reaction Ti(CH3)Cl3* → Ti(CH3)Cl2* + Cl* on Al-terminated γ-TiAl(110) precovered with 19.0 Ti per nm², cell cross-section 1.37 nm^2 | rev-vdW-DF2 (remark: the surface itself rearranges; the layer rearranges into a lower form than its reference) | Ti-Cl bond length in the transition state (breaking bond) 3.85 angstrom | ν_imag of the transition state (magnitude, slab frozen) 33 cm-1 | zero-point energy correction to the forward activation energy 0.00 eV